Formula & Symmetry & Theory & Shear modulus G [GPa] & Modulus of elasticity in tension [GPa] & Poisson's ratio ν & Crystallographic density Dx [g/cc] & Bulk modulus B [GPa] & Universal anisotropy index A^U \\
\hline
NbGa & Cmcm & r²SCAN & 78.5 & 204 & 0.30 & 8.20 & 168 & 1.2 \\
MnRh₅Cu₂ & I4/mmm & r²SCAN & 95.5 & 250 & 0.31 & 10.9 & 216 & 0.87 \\
LaRh₂SnGe & P4/nmm & r²SCAN & 44.9 & 121 & 0.35 & 8.90 & 131 & 0.26 \\
In₃SbO₇ & Cmcm & r²SCAN & 74.8 & 197 & 0.32 & 7.17 & 180 & 0.67 \\